[r²SCAN+rVV10] bare Pt(111) following hydrogen adsorption, 1.2 × 10¹⁴ cm⁻² H added, reaction 1/2 H2(g) → H(surface), lateral cell area of 0.80 nm² (remark: this method missed its lab check; r2SCAN+rVV10's magnetism here may be an artefact): integral reaction energy at this coverage, averaged from zero coverage = -0.60 eV
[r²SCAN ΔSCF on r²SCAN+rVV10 geometries] bare Ir(111) surface, N atom (bonded to 2 C and Si; one of 3 alike) of intact adsorbed SiH(NMe2)3, adsorbed at a surface density of 0.98 × 10¹⁴ per cm² (remark: its lab check passed, but had no case like this; at best metastable, as a reacted form is lower): N 1s binding energy (referenced to the Fermi level, calibrated to one measured line) = 398.76 eV
[RPBE//rev-vdW-DF2] reaction Hf(N(CH3)2)* → Hf(CH3NCH2)* + H* on Hf/N-terminated HfN(100) (remark: this method puts whole depositions too far uphill; the program warned about an electronic state): reaction energy with each species adsorbed separately = -0.18 eV
[rev-vdW-DF2] substitutional Ga (Ru site, 0.2 Å deep) in Ru/Si-terminated RuSi(110) (CsCl prototype) (remark: this method missed its lab check on pure metals): substitutional impurity formation energy (μ_Ga set by gaseous GaH3 minus 3/2 H2, μ_Ru by bulk solid Ru) = -0.44 eV, segregation energy relative to the equivalent site 4.2 Å below the surface (negative if this site is favored) = -2.12 eV